Crystal, Case, Method, Zero-point correction to the activation barrier (from the adsorbed state) [eV], Zero-point correction to the transition-state energy (relative to the separated reactants) [eV], Zero-point correction to the adsorption energy before reaction [eV], Zero-point correction to the reaction energy (from the separated reactants to the separated products) [eV]
(101) face of α-cristobalite SiO2 carrying 4.9 OCH3 per nm², "etch step (*O)3Si(OCH3) + HF(g) → (*O)3SiF + CH3OH(g) (HF replacing OCH3), periodic slab with a lateral area of 1.63 nm²", r²SCAN+rVV10, -0.03, 0.06, 0.09, 0.05